monoclinic KYAs2O7 (space group C2) was studied in DFT-r2SCAN, where its r2SCAN gap without the coupling equals 4.62 eV.
Within DFT-r2SCAN, orthorhombic PdAu3In (space group Cmcm) is found to have a field gradient Vzz (Pd) of -7.01 ×10²¹ V/m², a field gradient's asymmetry (Pd) of 0.11, a quadrupole coupling size (Pd) of 112 MHz, a highest NQR line (Pd) of 33.5 MHz, a field gradient Vzz (In) of 3.00 ×10²¹ V/m² and a field gradient's asymmetry (In) of 0.06.